Simulation summary

r2SCAN gives the P<sub>Hf</sub> defect in monoclinic HfO<sub>2</sub> (charge -1, atom: O with 3 Hf at 2.06 to 2.11 Å, 2.8 Å from the defect) a Bader charge of O (ground state) of -1.28 e and a change in the Bader charge of O (from the perfect crystal) of 0.07 e.
r2SCAN on r2SCAN+rVV10 geometries predicts that a surface O atom (bonded to Si, and to Si of the adsorbate; 0.4 Å below the adsorbate-free surface's top heavy atom) beside the adsorbed product of the step O-H* + Si(nPr)Cl3 → O-Si(nPr)Cl2* + HCl on am-SiO<sub>2</sub> with a surface OH concentration of 4.1 per nm² (coverage 0.69 per nm²) (remark: one small patch, and a learned potential made the glass; the surface is metastable, as it has a lower form; the product may have lower forms) has a Bader charge of O (ground state) of -1.62 e and a Bader charge of O (with the core hole, counting its charge) of -0.91 e.